* HfTa2N (space group P4/nmm), Mo substituting for Hf, 1 in 8: DFT-HSE06 substitution energy 2.47 eV
* In4N2PAs (space group P-42m), Si on the P site (SiP), 1 out of 4: DFT-PBEsol substitution energy 1.54 eV
* orthorhombic black P, N substitutional (NP), 1 out of 24: DFT-r2SCAN (remark: doubtful: it includes the strain energy of another functional's geometry) substitution energy 0.77 eV
* SnMg7 (space group I4/mmm), Al on the Sn site (AlSn), 1 out of 9: optB88-vdW (remark: doubtful: it includes the strain energy of another functional's geometry) substitution energy 0.44 eV
* Sn5La2 (space group P2/m), Hf on the La site (HfLa) (12-fold site), 1 out of 8: DFT-HSE06 (remark: doubtful: this method may have relaxed the cell to another structure than the given one) substitution energy 2.50 eV
* Ta2GaC MAX phase (space group P63/mmc), Sc substituting for Ta, 1 in 16: DFT-PBEsol substitution energy -0.65 eV
* BaAuGe (space group P213), Cd substituting for Au, 1 in 8: BLYP (remark: doubtful: it includes the strain energy of another functional's geometry) substitution energy 0.58 eV
* CoVSrP2 (space group I-4m2), Ni on the Co site (Ni_Co), 1 out of 5: MACE-MPA-0 (machine-learned potential) substitution energy -0.12 eV